Al3 Fe8 Nb1 (space group P3m1); r²SCAN; mean Bader charge (Nb): 0.93 e; mean Bader charge (Fe): -0.51 e; mean Bader charge (Al): 1.06 e
CaCu5-type ThNi5; r²SCAN; mean Bader charge (Th): 1.72 e; mean Bader charge (Ni): -0.34 e
Cd1 Cu2 Pr2 (space group C2/m); r²SCAN; mean Bader charge (Pr): 1.32 e; mean Bader charge (Cu): -0.86 e; mean Bader charge (Cd): -0.92 e
Al7 Cu2 Sr3 (space group R-3m); r²SCAN; mean Bader charge (Sr): 1.24 e; mean Bader charge (Cu): -1.61 e; mean Bader charge (Al): -0.07 e
F3 Gd1 (space group Pnma); r²SCAN; mean Bader charge (Gd): 2.38 e; mean Bader charge (F): -0.79 e
Au7 Ba2 Ga12 (space group P-3); r²SCAN; mean Bader charge (Ba): 1.29 e; mean Bader charge (Au): -1.06 e; mean Bader charge (Ga): 0.40 e
Na3PaNp2Se6 (space group C2/m); r2SCAN+rVV10; mean Bader charge (Na): 0.86 e; mean Bader charge (Pa): 1.98 e; mean Bader charge (Np): 1.71 e; mean Bader charge (Se): -1.33 e
Ga8 Ni1 Pd2 (space group C2/m); r²SCAN; mean Bader charge (Ni): -0.59 e; mean Bader charge (Pd): -0.80 e; mean Bader charge (Ga): 0.27 e
C3H6N4O5 (space group P21/c); r2SCAN+rVV10; mean Bader charge (C): 0.77 e; mean Bader charge (H): 0.13 e; mean Bader charge (O): -0.61 e; mean Bader charge (N): -0.01 e
Bi1 P2 Sb1 Zr4 (space group P-6m2); r²SCAN; mean Bader charge (Zr): 1.57 e; mean Bader charge (Bi): -1.16 e; mean Bader charge (Sb): -1.27 e; mean Bader charge (P): -1.93 e
Ba2AgZrTe5 (space group Cmc21); r2SCAN+rVV10; mean Bader charge (Ag): 0.01 e; mean Bader charge (Ba): 1.38 e; mean Bader charge (Zr): 1.81 e; mean Bader charge (Te): -0.92 e
ScPdAu (space group Cmcm); r²SCAN; mean Bader charge (Sc): 1.70 e; mean Bader charge (Pd): -0.54 e; mean Bader charge (Au): -1.16 e
Al1 Au4 Sn1 (space group C2/m); r²SCAN; mean Bader charge (Au): -0.67 e; mean Bader charge (Al): 1.88 e; mean Bader charge (Sn): 0.79 e
I6 K2 Mn1 Sn1 (space group R-3); r2SCAN+U+rVV10; mean Bader charge (K): 0.85 e; mean Bader charge (Mn): 1.22 e; mean Bader charge (Sn): 1.00 e; mean Bader charge (I): -0.65 e
Ca1 In2 Pd5 (space group I4/mmm); r²SCAN; mean Bader charge (Ca): 1.36 e; mean Bader charge (Pd): -0.54 e; mean Bader charge (In): 0.67 e
S2 Sc4 Se3 (space group C2/m); r²SCAN; mean Bader charge (Sc): 1.72 e; mean Bader charge (Se): -1.40 e; mean Bader charge (S): -1.34 e
Cu4 Y1 Zn8 (space group I4/mmm); r²SCAN; mean Bader charge (Y): 1.66 e; mean Bader charge (Cu): -0.32 e; mean Bader charge (Zn): -0.05 e
Sb1 Sn2 Ti5 (space group Pbam); r²SCAN; mean Bader charge (Ti): 0.85 e; mean Bader charge (Sn): -1.40 e; mean Bader charge (Sb): -1.47 e
Co2 In1 La6 (space group Immm); r²SCAN; mean Bader charge (La): 0.75 e; mean Bader charge (Co): -1.48 e; mean Bader charge (In): -1.54 e
Sc3ZrS4 (space group P2/c); r²SCAN; mean Bader charge (Sc): 1.63 e; mean Bader charge (Zr): 1.63 e; mean Bader charge (S): -1.63 e
Ag3 F6 Pd1 (space group P21/c); r²SCAN; mean Bader charge (Ag): 0.83 e; mean Bader charge (Pd): 1.53 e; mean Bader charge (F): -0.67 e
Ge2 Ni5 Sr1 (space group Immm); r²SCAN; mean Bader charge (Sr): 1.32 e; mean Bader charge (Ni): -0.20 e; mean Bader charge (Ge): -0.17 e
Cu4 Y5 Zr1 (space group P4/mmm); r²SCAN; mean Bader charge (Y): 1.40 e; mean Bader charge (Zr): -0.90 e; mean Bader charge (Cu): -1.52 e
MgMn6GaGe5 (space group Cm); r²SCAN; mean Bader charge (Mg): 1.63 e; mean Bader charge (Mn): 0.34 e; mean Bader charge (Ga): -0.22 e; mean Bader charge (Ge): -0.69 e